Calculated properties

formula  case  method  remark  molecular adsorption energy (negative if bound) [eV]
W(110) (clean surface)  MoCl5 adsorbed on a full inhibitor layer of phenylphosphonic acid (bound by PhPO3H2 → PC6H6O3* + ½ H2; 2.0 per nm²), slab cell with a surface area of 1.48 nm²  optB88-vdW//r2SCAN+rVV10  not checked against measurements; the adsorbed precursor is ionized, so this holds only at about one per cell  -2.49
amorphous HfO<sub>2</sub> film surface with an areal OH density of 6.7/nm²  HfCl4 adsorbed on a full inhibitor layer of 1-hexyne (bound by BuCCH + OH* → C6H9* + H2O; 5.0 per nm²), slab cell with a surface area of 1.19 nm²  r2SCAN+rVV10  not checked against measurements; one patch of a glass that a learned potential made  -0.47
Pt(111) (clean surface)  H2O adsorbed on a full inhibitor layer of butanethiol (bound by BuSH → C4H9S* + ½ H2; 5.4 per nm²), slab cell with a surface area of 1.67 nm²  optB88-vdW//r2SCAN+rVV10  r2SCAN+rVV10 missed its lab check on layers' densities and losses; the reference surface relaxed to a lower form  -0.22
β-Si<sub>3</sub>N<sub>4</sub>(0001) terminated with 6.0 Cl/nm² and 6.0 NH/nm²  HfCl4 adsorbed, slab cell with a surface area of 1.50 nm²  r2SCAN+rVV10  not checked against measurements  -0.33